InGaZnO4 quenched into the amorphous state at 270 K ps⁻¹, O atom (bonded to 2 In and 2 Zn; 3.25 Å from the defect) at interstitial H (charge -1; as H on metal; nearest metals Ga at 1.6 Å, Ga at 2.0 Å, In at 2.6 Å, Zn at 3.5 Å and Zn at 3.5 Å) by LAK on r2SCAN geometries (remark: such values missed their lab check; a learned potential made the glass; usually not the lowest form at this charge; the sign means little, as η is near 1) => ¹⁷O quadrupolar coupling constant C_Q -3.19 MHz
otherwise H-covered Si(110), reaction SiH2Cl* + H* → SiH2* + HCl(g) (elimination from an adsorbed fragment; the group's Cl leaves with the other site's H, and its Si atom bonds to that site) at two bonded surface atoms (Si-SiH2Cl and Si-H), 1.25 nm² cell by r2SCAN+rVV10 (remark: not checked against measurements) => ΔE_rxn (separated products) 2.48 eV, reaction energy to the adsorbed products, before desorption 2.28 eV, energy of desorption of the gaseous product 0.20 eV
the gas-phase dissociative ionization e⁻ + Ni(CO)3(N2) → Ni(CO)2(N2) + CO⁺ + 2 e⁻ by ωB97M-V//ωB97X-D3(BJ) (remark: not checked against measurements) => thermochemical threshold at 0 K 15.17 eV
HfO2 in Pca21, Ti on Hf's site, net spin 1 μB at charge -1 and 2 μB at charge -2 by DD-r2SCAN (remark: such barriers missed their lab check, and real ones can be far lower) => electron capture barrier E_b (classical, CCD, initial charge state q = -1) 0.05 eV, non-radiative electron-capture barrier by Marcus theory, starting from charge state -1 0.04 eV
bare Mo(110), reaction MoOCl4 → MoCl4* + O* at a full inhibitor layer of butanal (bound by butanal → C4H7O* + ½ H2; 5.9 per nm²), 1.54 nm² cell by r2SCAN+rVV10 (remark: not checked against measurements; an unconfirmed saddle; its electronic state is in doubt) => TS energy relative to separated reactants -0.19 eV, inhibitor-induced shift in transition-state energy (inhibited minus uninhibited surface, each at its best site) 6.09 eV
gas-phase reaction CH2C(NH2)NH2 → CH2C(NH)NH2 + H by r2SCAN-D4//PBE0-D3(BJ) => enthalpy of reaction at 298 K 338.0 kJ mol⁻¹
Al(111) with 0.9 H per nm² on its terrace, etch step *AlH + *H → AlH2(g) (the Al is an adatom, and takes H from the terrace), 1.10 nm² cell by r2SCAN+rVV10 (remark: the saddle may be that of another motion) => ZPE correction to the activation energy (from the start of the reaction path) -0.02 eV
isolated Cr⁰–Ge⁰ atom pair, lowest electronic state identified by scalar-relativistic r2SCAN => excitation energy from the lowest to the next electron configuration found at 1 Å 0.09 eV, excitation energy from the lowest to the next electron configuration found at 1.1 Å 0.61 eV, excitation energy from the lowest to the next electron configuration found at 1.2 Å 0.55 eV, excitation energy from the lowest to the next electron configuration found at 1.3 Å 0.99 eV, excitation energy from the lowest to the next electron configuration found at 1.8 Å 0.93 eV, excitation energy from the lowest to the next electron configuration found at 2 Å 0.33 eV
a 3-atom Ir cluster on bare GaN(10-10), lowest form found, unreacted with the surface by r2SCAN+rVV10 (remark: this method missed its lab check) => island binding energy per atom with respect to well-separated adatoms (> 0 if bound) 1.37 eV, detachment energy of one atom to an isolated adatom 2.08 eV, excess energy per atom relative to the bulk metal 2.42 eV, E_b/n relative to isolated gas-phase atoms (positive = bound) 5.15 eV
gas-phase conversion of SiH(CH3)3 to SiHCl(CH3)2 via protonolysis by HCl with release of CH4 by ωB97X-D3(BJ) => d(Si–Cl) of the new bond in the first product 2.07 Å, Si-Cl Mayer BO (bond formed, product 1) 1.10, first product's Hirshfeld charge on silicon 0.37 e, H-C distance (new bond, second product) 1.10 Å, MBO(H–C) for the new bond in the second product 1.00
amorphous SiCN:H dielectric whose H atomic fraction is 39% (represented by Si36N22C28H54), reaction Si-CH3 + HF → Si-F + CH4 of one molecule with one Si-CH3 bond, one reaction site chosen for a low transition state (1.87 Å bond, attacked Si with 2 N and 2 C nearest neighbors, leaving C with 3 H and 1 Si at 110°, 111° and 113° to the bond), evaluated in the pre-reaction complex by r2SCAN+rVV10 (remark: the glass is a bond-switching model) => net charge on the attacked Si by Bader partitioning 2.94 e, Bader charge of the leaving carbon -0.74 e, net atomic charge of the molecule's F from Bader analysis -0.81 e, QTAIM charge of the transferred H atom 0.70 e
a parallel bilayer of H-MoTe2 in AbA BcB stacking, sites lettered from the bottom, anions in capitals, in an applied vertical field D/ε0, positive upward, atoms held fixed by r2SCAN+rVV10 (remark: not checked against measurements) => α_zz/ε_0 (out-of-plane electronic polarizability per area, from the slope of potential step vs. field) 12.56 Å